First-principles data

According to SevenNet-l3i5 (machine-learned potential), Ta₄Li₃NaO₁₂ in Im-3 has a bulk modulus B_0 of 129 GPa.
According to DFT (r2SCAN), AgSr₂O₂I in R-3m (keeping the Sr₂AgO₂Br lattice) has an electron band mass of 0.86 m_0.
At the DFT (r2SCAN) level, Al₃Bi₂P₃S₃ in Pmm2 (remark: doubtful: the gap is so narrow that the bands may be crossed or inverted) shows a calculated minimum direct energy gap of 0.353 eV.
According to MS0, Al₂Sr₃O₆ in I4/mmm (under biaxial strain of +2.4% in the (100) plane, other dimensions fixed) has an electron band mass of 0.55 m_0.